DFT results

ordered Ba0.5Sr0.5Zr0.5Ti0.5O3 [Pmm2] was studied in SevenNet-l3i5 (machine-learned potential), where its lowest optical phonon at the zone centre (negative if imaginary) equals 67.45 cm⁻¹.

Within DFT-PBE, rock-salt TlBr [Fm-3m] (+2.4% uniaxial strain along [001], other dimensions held) is found to have a lowest optical phonon at the zone centre (negative if imaginary) of 30.20 cm⁻¹ and a mean electronic relative permittivity of 4.479. Experimentally, unstrained TlBr (Pm-3m) has an electronic permittivity of 5.4 (table mostly at 300 K).

Within PET-MAD-S 1.6 (machine-learned potential), zinc-blende ZnS (-2% strain applied along the [111] axis) is found to have a lowest optical phonon at the zone centre (negative if imaginary) of 279.4 cm⁻¹.

Within DFT-PBE, CSiO4 [F-43m] is found to have a lowest optical phonon at the zone centre (negative if imaginary) of -212.9 cm⁻¹, a mean electronic relative permittivity of 2.326, a long-wavelength refractive index (mean over directions) of 1.525 and a birefringence (extraordinary less ordinary index) of 0.000.

cubic ZrO2 was studied in DFT-PBEsol, where its lowest optical phonon at the zone centre (negative if imaginary) equals 246.1 cm⁻¹.

Within CHGNet 0.3.0 (machine-learned potential), CuPt-ordered Ga0.5Al0.5As [R3m] (uniaxial ε_[0001] = +3%, ε_⊥ = 0) is found to have a lowest optical phonon at the zone centre (negative if imaginary) of 34.35 cm⁻¹.

AlNiCu [Pmmm] was studied in PET-OMat-S (machine-learned potential), where its lowest optical phonon at the zone centre (negative if imaginary) equals 88.08 cm⁻¹.

Within rigid-ion Morse (force field), MgZn4O5 [I-4m2] is found to have a lowest optical phonon at the zone centre (negative if imaginary) of 92.75 cm⁻¹.

ordered Sn0.5Si0.5C [P3m1] (-2.25% equibiaxial strain in (0001)) was studied in MACE-MPA-0 (machine-learned potential), where its lowest optical phonon at the zone centre (negative if imaginary) equals 154.0 cm⁻¹.

Within DFT (LDA), TiNi2Al [Fm-3m] is found to have a lowest optical phonon at the zone centre (negative if imaginary) of 119.1 cm⁻¹.

Ga4Y3N7 [C2/m] was studied in PET-OMat-S (machine-learned potential), where its lowest optical phonon at the zone centre (negative if imaginary) equals -271.1 cm⁻¹.

Within DFT (LDA), SnNbS4 [P-6m2] is found to have a lowest optical phonon at the zone centre (negative if imaginary) of 36.25 cm⁻¹.

wurtzite GaP [P6_3mc] (+1% strain applied along the [11-20] axis) was studied in SevenNet-0+D3(BJ) (machine-learned potential), where its lowest optical phonon at the zone centre (negative if imaginary) equals 79.00 cm⁻¹.

Within DFT-PBEsol, hexagonal Laves phase Cr2Ta (at 20 gigapascals) is found to have a lowest optical phonon at the zone centre (negative if imaginary) of 93.46 cm⁻¹.

Within DFT (LDA), RbAgO [P4/nmm] is found to have a lowest optical phonon at the zone centre (negative if imaginary) of -65.06 cm⁻¹.

Be2RbBO3F2 [R32] (lattice parameters set to KBe2BO3F2 values) was studied in DFT-PBEsol, where its lowest optical phonon at the zone centre (negative if imaginary) equals 76.56 cm⁻¹, its mean electronic relative permittivity equals 2.318, its long-wavelength refractive index (mean over directions) equals 1.522 and its birefringence (extraordinary less ordinary index) equals -0.081. As measured, unstrained Be2RbBO3F2 (R32) has a size of the birefringence of 0.0751 (single crystal, at 546 nm).

Within PET-OMat-S+D3(BJ) (machine-learned potential), WTiO5 [C2] is found to have a lowest optical phonon at the zone centre (negative if imaginary) of 99.92 cm⁻¹.

A sheet of VS2 (+1.5% uniaxial strain in its plane, at right angles to a shortest lattice vector) was studied in SevenNet-0 (machine-learned potential), where its lowest optical phonon at the zone centre (negative if imaginary) equals 83.01 cm⁻¹.

monoclinic InSe [C2/m] was studied in rev-vdW-DF2, where its lowest optical phonon at the zone centre (negative if imaginary) equals 51.47 cm⁻¹.

Within DFT-PBE, WZ InP is found to have a lowest optical phonon at the zone centre (negative if imaginary) of 53.56 cm⁻¹.

NiPtW2 [Pmmm] (+1.5% (001) biaxial strain, out-of-plane dimension fixed) was studied in PET-OMat-S (machine-learned potential), where its lowest optical phonon at the zone centre (negative if imaginary) equals 66.89 cm⁻¹.

A 2D sheet of TiSSe (under an in-plane biaxial strain of +2%) was studied in PET-OMat-S (machine-learned potential), where its lowest optical phonon at the zone centre (negative if imaginary) equals 46.37 cm⁻¹.

TiSrN2 [P4/nmm] (at 15 gigapascals) was studied in DFT-PBEsol, where its lowest optical phonon at the zone centre (negative if imaginary) equals 122.6 cm⁻¹.

Within SevenNet-l3i5 (machine-learned potential), HgK4P2 [R-3m] is found to have a lowest optical phonon at the zone centre (negative if imaginary) of 48.67 cm⁻¹.

ordered Ge0.125Si0.875 [R3m] was studied in DFT-PBEsol, where its lowest optical phonon at the zone centre (negative if imaginary) equals 75.01 cm⁻¹.

Within SevenNet-l3i5 (machine-learned potential), Cu3MnN [P4/mmm] (remark: not the ground state) is found to have a lowest optical phonon at the zone centre (negative if imaginary) of -65.21 cm⁻¹.

AlFeLa2O6 [P4/mmm] was studied in PET-OMat-S (machine-learned potential), where its lowest optical phonon at the zone centre (negative if imaginary) equals 73.51 cm⁻¹.

Within PET-OMat-S (machine-learned potential), cubic Laves phase Pd2Sr [Fd-3m] is found to have a lowest optical phonon at the zone centre (negative if imaginary) of 80.26 cm⁻¹.

Within DFT-PBEsol, Ti [P6/mmm] is found to have a lowest optical phonon at the zone centre (negative if imaginary) of 138.5 cm⁻¹.

Within DFT-PBEsol, Cu2ScGaO4 [P-3m1] is found to have a lowest optical phonon at the zone centre (negative if imaginary) of 42.94 cm⁻¹.

In4SeS3 [Pm] was studied in DFT-PBEsol, where its lowest optical phonon at the zone centre (negative if imaginary) equals 37.45 cm⁻¹, its mean electronic relative permittivity equals 11.39 and its long-wavelength refractive index (mean over directions) equals 3.376.

ordered Mg0.5Zn0.5O [R-3m] (-0.5% strain applied along the [11-20] axis) was studied in MACE-MPA-0 (machine-learned potential), where its lowest optical phonon at the zone centre (negative if imaginary) equals 103.3 cm⁻¹.